First-principles data

Formula; Space group; Method; Magnetic moment [μB per atom]
TiGeMoO₆; Cmmm, orthorhombic; r2SCAN+U; 0.00
Zr₁₂K₂₃ClO₃₆; P1, triclinic; HSE06; 0.00
MnBe₄O₅; P2₁, monoclinic; r2SCAN+U; 0.00
Mn2IrO6; P321; r2SCAN+U; 0.56